Calculated properties

Task: estimate the harmonic transition-state theory on rev-vdW-DF2 result for CH3NH2* → CH3NH* + H* on Ir(111) (remark: this method missed its lab check on barriers).
Answer: log10 k_fwd (s⁻¹) at 200 °C 2.4, log10 k_fwd (s⁻¹) at 300 °C 4.3, log10 k_fwd (s⁻¹) at 400 °C 5.6, lg(k_rev/s⁻¹) at 300 °C, site-normalised, unit coverages 5.9 and log10 of the reactive sticking coefficient at 300 °C -0.3